{"formula": "surface-fluorinated rutile-type SnO₂(110) with an areal F density of 9.3 nm⁻²", "case": "top Sn atom (originally bonded to 5 O and 1 F) carrying 1 OCH3 (the surface has 1 F fewer), 1.29 nm² cell", "xc": "r2SCAN+rVV10", "remark": "a state may be metastable; sensitive to the slab's thickness", "Bader charge of the Sn atom [e]": 2.58, "total Bader charge of the ligands [e]": -0.55, "outward displacement of the Sn atom [Å]": 0.04, "length of the Sn atom's shortest bond to the surface [Å]": 2.10, "number of the Sn atom's remaining bonds to the surface": 5}